Q: What does HSE06 on r2SCAN+rVV10 geometries give for rock salt AlN with Be on 18.8% of the cation sites and compensating vacancies on 6.25% of the N sites (stress-free, one quasi-random Al39Be9N45 cell) (remark: not checked against measurements)?
A: The valence band offset relative to the wurtzite phase (anion-aligned) is 0.79 eV and the lowest unoccupied level relative to that of the wurtzite phase, aligned at the anions is 0.83 eV.

Task: estimate the PBEsol ΔSCF on r2SCAN geometries result for substitutional Zr on the In site complexed with the O self-interstitial (Zr<sub>In</sub>–O<sub>i</sub>) in bixbyite In<sub>2</sub>O<sub>3</sub> (space group Ia-3) (charge -1, on the In site with 6 O at 2.13 to 2.23 Å, atom: O with 1 Zr at 2.02 Å, 3 In at 2.14 to 2.40 Å and 4 O at 2.47 to 2.59 Å, part of the defect) (remark: such values missed their lab check).
Answer: O 1s core-level shift relative to the perfect crystal -1.33 eV

Q: What does LAK on r2SCAN geometries give for an O atom (bonded to 4 Zn; 3.76 Å from the defect) at an O vacancy (charge +2; the missing O was bonded to 4 Zn; nearest metals Zn at 2.1 Å, Zn at 2.4 Å, Zn at 2.5 Å, Zn at 3.1 Å and Zn at 3.2 Å) in amorphous InZnO_x (In/Zn = 1/5) (remark: such values missed their lab check; a learned potential made the glass; includes a lasting rearrangement of the glass)?
A: The electric quadrupole coupling constant C_Q of the O-17 nucleus is -2.40 MHz.

Q: What does r2SCAN with semicore states give for an O atom (bonded to 1 In and 3 Zn at 2.01 to 2.18 Å) in amorphous InZnO_x (In/Zn = 1/3) (melt-quench model no. 5, without defects) (remark: such values missed their lab check; a learned potential made the glass)?
A: The electric quadrupole coupling constant C_Q of the O-17 nucleus is -2.92 MHz.

Q: What does r2SCAN on HSE06 geometries give for Si on Hf's site next to Sr on Hf's site in monoclinic HfO2 (space group P21/c) (charge -1, spin 1/2, about C1 symmetry, nucleus: Sr with 7 O at 2.27 to 2.61 Å, part of the defect, 4.41 Å from the atom with the most spin) (remark: this charge is never the stable one)?
A: The Voronoi atomic spin population ρ is 0.005 electrons.

Q: What does RPBE//rev-vdW-DF2 give for the reaction HI* → H* + I* on Ru(0001) precovered with 2.9 tmm per nm² (1.02 nm² cell, tmm: trimethylenemethane)?
A: The reaction barrier measured from the adsorbed reactant is 1.16 eV and the activation barrier for the back reaction starting from separately adsorbed products is 2.33 eV.

Q: What does ωB97M-V//r2SCAN+rVV10 give for the etch reaction CuCl(s) + Hacnac(g) → Cu(acnac)(g) + HCl(g) (acnac = 4-iminopent-2-en-2-olate) of bulk crystalline CuCl (space group F-43m) (remark: only r2SCAN+rVV10 has a lab check's verdict)?
A: The energy of the overall reaction per atom removed is 2.54 eV.

Task: estimate the PBE0-D3(BJ)//ωB97X-D3(BJ) result for the exchange reaction GaH(C<sub>2</sub>H<sub>5</sub>)<sub>2</sub>(g) + BH<sub>3</sub>(g) → GaH<sub>2</sub>(C<sub>2</sub>H<sub>5</sub>)(g) + BH<sub>2</sub>CH<sub>2</sub>CH<sub>3</sub>(g) (remark: not checked against measurements).
Answer: Δ<sub>r</sub>H(298 K) -32.9 kJ/mol